First-principles data

tetragonal rutile tin dioxide, +4.5% (001) biaxial strain; DFT-PBEsol; strain perpendicular to the (001) plane: -2.640 %